Calculated properties

Formula  System  Theory  Remark  Result
amorphous InGaZnO4  O atom (bonded to 2 In and 2 Ga; 2.66 Å from the defect) at an O vacancy holding two H (charge 0; as two H on metals; the missing O was bonded to 3 In and 1 Zn; nearest metals In at 2.1 Å, In at 2.3 Å, Zn at 2.3 Å, In at 2.4 Å and Zn at 2.9 Å)  r2SCAN meta-GGA  not checked against measurements; a learned potential made the glass; includes a lasting rearrangement of the glass; with the core hole its sign may differ  initial-state contribution to the O 1s binding energy shift from the average over O atoms in the defect-free film 0.24 eV; O 1s binding energy shift in the initial-state approximation, relative to the same atom without the defect 0.26 eV
a-In–Ga–Zn–O with cation ratio In:Ga:Zn = 1:1:2  Zn atom (bonded to 3 O; 3.09 Å from the defect) at an O vacancy holding one H (charge -1; as H on metal; the missing O was bonded to 1 In, 1 Ga and 2 Zn; nearest metals Zn at 2.1 Å, In at 2.3 Å, Zn at 2.3 Å, Ga at 2.5 Å and Ga at 3.4 Å)  r2SCAN meta-GGA  not checked against measurements; a learned potential made the glass; metals trap two of the electrons, and in HSE06 such forms are almost never as stable as charge +1; includes a lasting rearrangement of the glass; without the cell's charged background, about 0.2 eV higher per unit of positive charge; with the core hole its sign may differ  initial-state contribution to the Zn 1s binding energy shift from the average over Zn atoms in the defect-free film 0.57 eV; Zn 1s binding energy shift in the initial-state approximation, relative to the same atom without the defect -0.29 eV
an adatom of Cu on free-standing monolayer h-BN  -  rev-vdW-DF2  such values missed their lab check  (1+/0) charge transition level above the VBM 0.40 eV; vacuum-aligned ε(+1/0) -5.57 eV; (0/1−) charge transition level above the VBM 3.49 eV; vacuum-aligned ε(0/-1) -2.49 eV
N(CH$_3$)$_3$ transfer from adsorbed AlH$_2$(N(CH$_3$)$_3$) to the Ir(111) surface (leaving adsorbed AlH$_2$)  -  RPBE//rev-vdW-DF2  -  transition-state energy relative to the adsorbed reactant 1.52 eV
an isolated pair of neutral Ti and Pd atoms  lowest electronic state found, relative to the separate atoms  scalar-relativistic MP2  not checked against measurements  pair potential V(r) at r = 0.7 Å 542.8 eV; pair potential V(r) at r = 0.8 Å 309.7 eV; pair potential V(r) at r = 0.9 Å 183.2 eV; pair potential V(r) at r = 1 Å 111.1 eV; pair potential V(r) at r = 1.1 Å 67.87 eV; pair potential V(r) at r = 1.2 Å 40.68 eV
AlH$_3$F(ads) → AlH$_3$(ads) + F(ads) on the Ru(0001) surface  -  rev-vdW-DF2  -  TS Al···F distance (bond cleavage) 2.69 Å; TS imaginary mode frequency with a frozen slab (absolute value) 76 cm⁻¹; q$_{Bader}$(ads) at the TS -0.11 e; ZPE difference between transition state and initial state -0.05 eV
Al(CH$_3$)F$_2$* dissociation into AlF$_2$* and CH$_3$* on Mo(111)  -  harmonic transition-state theory on RPBE//rev-vdW-DF2  -  log₁₀ of the forward rate constant k$_f$ (s⁻¹) at 200 °C 5.6; log₁₀ of the forward rate constant k$_f$ (s⁻¹) at 300 °C 6.9; log₁₀ of the forward rate constant k$_f$ (s⁻¹) at 400 °C 7.8; log10 of the reverse rate coefficient in s⁻¹ per surface site at 300 °C, for unit coverages of the reacting species 8.9; log10 of the probability of reaction per surface impingement from the gas at 300 °C 0.0
an O vacancy near the interface of amorphous HfO2 on amorphous InGa3Zn2O8  5.5 Å into the amorphous HfO2 from interface 2, total charge 0, reaction: the O vacancy + H2 → 2 H on its cations  RPBE  one path at one site in one model; the H2 is bound to the site; may include a change elsewhere in the stack; more than one step, with one saddle converged; a lower spin state wasn't relaxed; not checked against measurements  transition-state energy relative to the isolated neutral site and gas-phase H$_2$ 1.34 eV